- A-site-ordered perovskite LaCu$_3$Fe$_4$O$_{12}$: r²SCAN+U shear modulus 102.6 GPa, Young's modulus E 264 GPa